First-principles data

With PBE+D3(BJ), we obtain for TiTaS2Se2 [#187] a mean density of states in a window of roughly ±0.2 eV centred on EF of 0.482 states/eV per atom. Calculations on a two-dimensional (2D) nanosheet of Al2SeS (biaxially strained in plane by +3%) with GGA-PBEsol yield a calculated lowest direct band-gap energy E_dir of 2.516 eV.